Zr replacing Si near the interface of (100)-oriented orthorhombic Hf0.5Zr0.5O2 on amorphous SiO2, 1.1 Å into the amorphous SiO2 from interface 1, at a site bonded to 4 O | HSE06 (remark: one site in one model; involves a charge at which the stack's own anions bond to each other; this method missed its lab check) | transition level above valence band of orthorhombic Hf0.5Zr0.5O2 (+2/0): 1.30 eV | transition level below conduction band of orthorhombic Hf0.5Zr0.5O2 (+2/0): 4.26 eV | transition level above valence band of amorphous SiO2 (+2/0): 1.84 eV | transition level below conduction band of amorphous SiO2 (+2/0): 5.63 eV